Calculated properties

An O atom (bonded to 3 In and 1 Ga; 3.93 Å from the defect) at an O vacancy with one H 4.0 Å away (charge -1; as H on metal; the missing O was bonded to 2 In and 2 Zn; the metals nearest to the vacant site are Ga at 1.6 Å, In at 1.6 Å, Zn at 2.1 Å, Ga at 3.2 Å and Zn at 3.4 Å) in a-In–Ga–Zn–O with cation ratio In:Ga:Zn = 3:1:1 was studied in r²SCAN (remark: not checked against measurements; a learned potential made the glass; it may ionize in a larger cell; metals trap two of the electrons, and in HSE06 such forms are almost never as stable as charge +1; without the cell's charged background, about 0.2 eV higher per unit of positive charge; with the core hole its sign may differ), where its O 1s BE shift (initial state only) vs. mean O BE of the defect-free film equals 0.23 eV and its initial-state O 1s core-level binding energy shift relative to the same atom in the defect-free structure equals -0.01 eV. An O atom (bonded to 2 In and 2 Ga; 2.96 Å from the defect) at an O vacancy holding one H (charge -1; as H on metal; the missing O was bonded to 1 In, 1 Ga and 1 Zn; nearest metals Zn at 1.7 Å, In at 2.0 Å, Ga at 2.6 Å, Ga at 3.4 Å and Ga at 3.6 Å) in non-crystalline InGaZnO4 formed by cooling at 3 kelvin per picosecond was studied in r²SCAN (remark: not checked against measurements; a learned potential made the glass; metals trap two of the electrons, and in HSE06 such forms are almost never as stable as charge +1; without the cell's charged background, about 0.2 eV higher per unit of positive charge; with the core hole its sign may differ), where its O 1s BE shift (initial state only) vs. mean O BE of the defect-free film equals 0.38 eV and its initial-state O 1s core-level binding energy shift relative to the same atom in the defect-free structure equals -0.05 eV. Within r²SCAN, an O atom (bonded to 2 Ga and 1 Zn; 3.44 Å from the defect) at interstitial H (charge +1; as a hydroxyl; nearest metals Zn at 2.4 Å, Zn at 2.4 Å, Zn at 2.4 Å, Zn at 2.7 Å and Ga at 2.7 Å) in amorphous Ga-Zn-O with Ga:Zn = 1:1 (remark: not checked against measurements; a learned potential made the glass; without the cell's charged background, about 0.2 eV higher per unit of positive charge; with the core hole its sign may differ) is found to have an O 1s BE shift (initial state only) vs. mean O BE of the defect-free film of 0.14 eV and an initial-state O 1s core-level binding energy shift relative to the same atom in the defect-free structure of 0.02 eV. Within r²SCAN, an O atom (bonded to 4 In; 3.98 Å from the defect) at an O vacancy holding one H (charge +1; as H on metal; the missing O was bonded to 3 In; nearest metals In at 2.0 Å, In at 2.0 Å, In at 2.2 Å, Zn at 3.3 Å and In at 3.6 Å) in amorphous In-Zn-O with In:Zn = 5:1 (remark: not checked against measurements; a learned potential made the glass; without the cell's charged background, about 0.2 eV higher per unit of positive charge; with the core hole its sign may differ) is found to have an O 1s BE shift (initial state only) vs. mean O BE of the defect-free film of 0.18 eV and an initial-state O 1s core-level binding energy shift relative to the same atom in the defect-free structure of 0.08 eV. Within r²SCAN, an O atom (bonded to 1 In, 1 Ga and 2 Zn; 2.73 Å from the defect) at an O vacancy holding two H (charge +2; as one H on metal and a hydroxyl; the missing O was bonded to 1 In, 1 Ga and 2 Zn; nearest metals Ga at 1.9 Å, Zn at 2.0 Å, In at 2.6 Å, Ga at 3.3 Å and Zn at 3.5 Å) in a-In–Ga–Zn–O with cation ratio In:Ga:Zn = 1:1:4 (remark: not checked against measurements; a learned potential made the glass; the structure isn't a minimum in HSE06; without the cell's charged background, about 0.2 eV higher per unit of positive charge; with the core hole its sign may differ) is found to have an O 1s BE shift (initial state only) vs. mean O BE of the defect-free film of 0.70 eV and an initial-state O 1s core-level binding energy shift relative to the same atom in the defect-free structure of 0.41 eV. Within r²SCAN, an O atom (bonded to 4 In; 3.24 Å from the defect) at an O vacancy holding two H (charge 0; as two H on metals; the missing O was bonded to 3 In and 1 Ga; nearest metals Ga at 1.8 Å, In at 2.3 Å, In at 2.4 Å, In at 2.5 Å and In at 3.6 Å) in a-In–Ga–Zn–O with cation ratio In:Ga:Zn = 10:1:1 (remark: not checked against measurements; a learned potential made the glass; includes a lasting rearrangement of the glass; with the core hole its sign may differ) is found to have an O 1s BE shift (initial state only) vs. mean O BE of the defect-free film of 0.13 eV and an initial-state O 1s core-level binding energy shift relative to the same atom in the defect-free structure of 0.02 eV. An O atom (bonded to 3 Ga; 3.99 Å from the defect) at an O vacancy holding one H (charge +1; as H on metal; the missing O was bonded to 3 Ga; nearest metals Ga at 1.7 Å, Ga at 1.9 Å, Ga at 2.3 Å, Ga at 3.0 Å and Ga at 3.7 Å) in amorphous Ga2O3 (a-Ga2O3) was studied in r²SCAN (remark: not checked against measurements; a learned potential made the glass; without the cell's charged background, about 0.2 eV higher per unit of positive charge; with the core hole its sign may differ), where its O 1s BE shift (initial state only) vs. mean O BE of the defect-free film equals -0.11 eV and its initial-state O 1s core-level binding energy shift relative to the same atom in the defect-free structure equals 0.06 eV. Within r²SCAN, an O atom (neighbours Zn at 1.98 Å (which has 4 O), Zn at 1.98 Å (4 O), Zn at 2.09 Å (4 O), In at 2.10 Å (5 O); 2.54 Å from the defect) at an O vacancy (charge +2; the missing O was bonded to 1 In, 1 Ga and 2 Zn; nearest metals Zn at 2.1 Å, Zn at 2.3 Å, In at 2.4 Å, Ga at 2.4 Å and Zn at 3.3 Å) in a-In–Ga–Zn–O with cation ratio In:Ga:Zn = 2:1:3 (remark: not checked against measurements; a learned potential made the glass; without the cell's charged background, about 0.2 eV higher per unit of positive charge; with the core hole its sign may differ) is found to have an O 1s BE shift (initial state only) vs. mean O BE of the defect-free film of 0.32 eV and an initial-state O 1s core-level binding energy shift relative to the same atom in the defect-free structure of 1.10 eV.